* RbKCuP (P21/m): LDA (remark: doubtful) direction-averaged hole mass mh (harmonic mean) 2.331 mₑ
* CuAuPd6 (P4/mmm, No. 123): MACE-MPA-0 (machine-learned potential) bulk modulus B 151 GPa
* Al6Eu2CaGe6 (P-31m, No. 162), (0001)-plane biaxial strain: -3%: MACE-MPA-0 (machine-learned potential) strain energy per atom 12.04 meV/atom, mean biaxial stress (tension positive) -3.048 GPa
* CoCu (Pmma, No. 51): LDA electronic density of states near the Fermi level (within about 0.2 eV) 0.993 states/eV per atom, average Fermi velocity 2.582 10⁵ m/s, electron spin polarization in an energy window around EF -66.08 %, maximum local spin moment 1.608 μB
* CuRuTi2 (P4/mmm): PET-OMat-S (machine-learned potential) ΔEf -0.4 eV atom⁻¹
* Sr2LuInTe4 (P2/m), at 2 GPa: HSE06 (remark: doubtful: the gap is so narrow that the bands may be crossed or inverted) calculated band gap Eg 0.1 eV
* GaRh2V (I4/mmm, No. 139): PBEsol ΔEf -0.6 eV atom⁻¹
* PdRuGe2Si2 (R-3m, No. 166), at the lattice parameters of RuNiGe2Si2: MVS calculated band gap Eg 0.0 eV